formula & space group & case & method & calculated electronic band gap [eV] \\
\hline
rhombohedral MnF6 & R-3 & - & PBEsol & 0.00 \\
Co2PtPd & P4/mmm & -1% uniaxial strain along [001] & HSE06 & 0.00 \\